hcp La, ε_biax = -0.8% in the (0001) plane by r2SCAN meta-GGA => lowest optical phonon at the zone centre (negative if imaginary) 32.14 cm⁻¹
ScGaAl2O6 (R3, No. 146) by SevenNet-0 (machine-learned potential) => lowest optical phonon at the zone centre (negative if imaginary) 182.6 cm⁻¹
ZnTe (P6_422, No. 181) by MACE-MPA-0 (machine-learned potential) => lowest optical phonon at the zone centre (negative if imaginary) 45.06 cm⁻¹
body-centered tetragonal ZnO, under 1.5 GPa pressure by SevenNet-l3i5 (machine-learned potential) => lowest optical phonon at the zone centre (negative if imaginary) 44.15 cm⁻¹
Hf2TiO6 (Immm) by DFT (PBE) => lowest optical phonon at the zone centre (negative if imaginary) -192.6 cm⁻¹, mean electronic relative permittivity 6.801, long-wavelength refractive index (mean over directions) 2.608
wurtzite GaSb by BLYP => lowest optical phonon at the zone centre (negative if imaginary) 36.29 cm⁻¹
alpha-LiBO2, uniaxial strain ∥ [001]: -2.25%, transverse dimensions constant by DFT (PBEsol) => lowest optical phonon at the zone centre (negative if imaginary) 89.71 cm⁻¹, mean electronic relative permittivity 2.685, long-wavelength refractive index (mean over directions) 1.639
MgCdZnO3 (P3m1, No. 156), ε_biax = +1% in the (11-20) plane by DFT (PBEsol) => lowest optical phonon at the zone centre (negative if imaginary) 98.05 cm⁻¹
PbTiI6 (R3, No. 146) by PBE+D3(BJ) => lowest optical phonon at the zone centre (negative if imaginary) 27.85 cm⁻¹
CsLaCl4 (R-3m, No. 166), under 6 GPa pressure by DFT (PBEsol) => lowest optical phonon at the zone centre (negative if imaginary) 51.11 cm⁻¹
CdMnSe2 (P3m1, No. 156) by DFT (PBEsol) (remark: not the ground state) => lowest optical phonon at the zone centre (negative if imaginary) 37.69 cm⁻¹
Sn2PbSi (P-4m2, No. 115), cell parameters taken from Sn2GeSi by r2SCAN meta-GGA => lowest optical phonon at the zone centre (negative if imaginary) -29.13 cm⁻¹
Au2Ag2In (P3m1, No. 156) by PET-OMat-S (machine-learned potential) => lowest optical phonon at the zone centre (negative if imaginary) 19.38 cm⁻¹
Cu2In2S3Se (C2, No. 5) by PET-OMAD-S+D3(BJ) (machine-learned potential) => lowest optical phonon at the zone centre (negative if imaginary) 57.55 cm⁻¹
CdZnS2 (P3m1) by DFT (PBEsol) => lowest optical phonon at the zone centre (negative if imaginary) 56.55 cm⁻¹, mean electronic relative permittivity 6.180
ZrPtGe (F-43m, No. 216) by DFT-LDA => lowest optical phonon at the zone centre (negative if imaginary) 184.0 cm⁻¹